At the DFT-HSE06 level, Ca on Al's site next to F on O's site in α-Al2O3 (R-3c) (in its lowest form at each charge) (remark: not checked against measurements) shows a change in formation energy at a hydrostatic volume change of -1.5% (charge -2, Fermi level at the valence band top) of 435 meV, a change in formation energy at a hydrostatic volume change of +1.5% (charge -2, Fermi level at the valence band top) of -434 meV, a change in formation energy at -2% biaxial strain in the (001) plane (charge -2, Fermi level at the valence band top) of 959 meV, a change in formation energy at +2% biaxial strain in the (001) plane (charge -2, Fermi level at the valence band top) of -1546 meV, a change in formation energy at -1% strain under uniaxial stress along [100] in the most favourable orientation (charge -2, Fermi level at the valence band top) of 151 meV and a change in formation energy at +1% strain under uniaxial stress along [100] in the most favourable orientation (charge -2, Fermi level at the valence band top) of -292 meV.
According to RPBE, Hf at the Σ11 (113)[1-10] symmetric tilt grain boundary of fcc Ir (one impurity atom per 0.86 nm²) (remark: only its sign in r2SCAN was checked against measurements) has a Rice-Wang change in the work of separation per solute atom (negative if embrittling) (solute left where the cleavage finds it) of 0.10 eV.
According to DFT-HSE06, the B_Al–Zr_Al pair in wurtzite AlN (charge -1, spin 1, about Cs symmetry, nucleus: N with 3 Al at 1.83 to 1.85 Å and 1 Zr at 2.40 Å, 2.4 Å from the atom with the most spin) (remark: sensitive to the k-mesh) has a net p spin on the atom (in its PAW sphere) of 0.016 electrons.
At the HSE06 on r2SCAN geometries level, InGaZnO4:V (R3m, 11.1% substitution on the Zn site, [V] = 1.4×10²¹ cm⁻³) (host crystal with unmixed Ga and Zn layers at its undoped r2SCAN lattice constants, regularly spaced neutral dopants, without spin-orbit effects) (remark: not checked against measurements) shows a calculated band gap of the undoped host of 2.995 eV.
According to DFT-HSE06, a vanadium-on-indium substitution in ordered In0.25Al0.75As (P-43m, #215) (ordered phase of the alloy) (remark: less sure for a partly filled d or f shell; this method missed its lab check) has a transition level above valence band (0/-1) of 1.51 eV and a transition level below conduction band (0/-1) of 0.64 eV.
At the DFT-r2SCAN level, an O atom (bonded to 2 In and 1 Ga; to 2 In and 2 Ga without the defect; 2.43 Å from the defect) at interstitial H (charge -1; as H on metal; nearest metals In at 1.7 Å, In at 2.1 Å, In at 2.9 Å, Ga at 3.0 Å and In at 3.6 Å) in amorphous In-Ga oxide (In:Ga = 3:1) (remark: not checked against measurements; a learned potential made the glass; usually not the lowest form at this charge; includes a lasting rearrangement of the glass; without the cell's charged background, about 0.2 eV higher per unit of positive charge; with the core hole its sign may differ) shows an initial-state O 1s binding-energy shift (relative to its element's mean in the defect-free film) of -0.54 eV and an initial-state O 1s binding-energy shift (relative to the same atom without the defect) of -0.32 eV.
According to r2SCAN+rVV10, the reaction O-Mg(C5H5)* + N2H4 → O-Mg(NHNH2)* + CpH (co-reactant's ligand exchange; following O-H* + MgCp2 → O-Mg(C5H5)* + CpH; the grafted Mg is bonded to one O and one OH of the surface) on α-cristobalite SiO2(101) surface with 4.9 single silanol groups/nm² (cell area 1.63 nm²) (remark: this method missed its lab check on barriers; a lower path may exist) has an activation barrier (from the adsorbed state) of 1.15 eV and a transition-state energy (relative to the separated reactants) of -0.03 eV.
At the r2SCAN+rVV10 level, a C atom (in C6H6N; bonded to H and 2 C, and to Si of the surface) of reacted aniline (split into C6H6N (on Si) and H (on N)) on clean (10-10) surface of β-Si3N4 (adsorbed at an areal density of 0.76/nm²) (remark: other products may be lower) shows a bond length C-H of 1.09 Å, a shortest bond length C-C of 1.43 Å, a longest bond length C-C of 1.44 Å, a bond length C-Si (to the surface) of 2.15 Å and a height above the adsorbate-free surface's top heavy atom of 2.4 Å.
At the r2SCAN+rVV10 level, the reaction Zr-O + H2S → Zr-SH + H-O of one molecule with one Zr-O bond in amorphous ZrO2 (at one 1.96 Å bond picked for a low product, with the attacked Zr bonded to 6 O, and the leaving O to 2 Zr at an angle of 146° to the bond) (remark: a learned potential made the glass; other bonds change too) shows a zero-point correction to the energy of the molecule beside the bond before it reacts (relative to the free gas and the empty glass) of 0.15 eV, a zero-point correction to the transition-state energy (relative to the free gas and the empty glass) of 0.03 eV and a zero-point correction to the reaction energy (from the free gas and the empty glass) of 0.19 eV.
At the optB88-vdW//rev-vdW-DF2 level, the reaction Hf(N(CH3)2)3Cp(g) + 1/2 Si2H6(g) → HfSi(s) + 4 C2H4(g) + 3 HCN(g) + 7/2 H2(g) (remark: this method missed its lab check, putting depositions too far uphill) shows an electronic reaction energy of 8.08 eV, a reaction free energy with each gas at 1 bar (200 °C) of 0.93 eV, a reaction free energy with each gas at 1 bar (300 °C) of -0.36 eV and a reaction free energy with each gas at 1 bar (400 °C) of -1.64 eV.
At the LAK on r2SCAN geometries level, an O atom (bonded to 1 In and 3 Zn; 3.60 Å from the defect) at an O vacancy with one H 2.6 Å away (charge -1; as H on metal; the missing O was bonded to 2 In and 1 Zn; the metals nearest to the vacant site are Zn at 1.7 Å, In at 1.7 Å, In at 1.9 Å, In at 3.2 Å and Zn at 3.7 Å) in amorphous In-Zn mixed oxide with a molar In-to-Zn ratio of 1:2 (remark: such values missed their lab check; a learned potential made the glass; metals trap two of the electrons, and in HSE06 such forms are almost never as stable as charge +1) shows a quadrupole coupling C_Q of ¹⁷O of 2.15 MHz.
At the DFT-r2SCAN level, an O atom (bonded to 1 In, 2 Ga and 1 Zn; 2.76 Å from the defect) at an O vacancy holding one H (charge -1; as H on metal; the missing O was bonded to 2 In and 1 Ga; nearest metals In at 2.0 Å, In at 2.1 Å, Ga at 2.1 Å, Zn at 2.7 Å and Zn at 3.2 Å) in amorphous In-Ga-Zn-O (In:Ga:Zn = 2:1:1) (remark: not checked against measurements; a learned potential made the glass; it may ionize in a larger cell; metals trap two of the electrons, and in HSE06 such forms are almost never as stable as charge +1; without the cell's charged background, about 0.2 eV higher per unit of positive charge; with the core hole its sign may differ) shows an initial-state O 1s binding-energy shift (relative to its element's mean in the defect-free film) of 0.79 eV and an initial-state O 1s binding-energy shift (relative to the same atom without the defect) of 0.10 eV.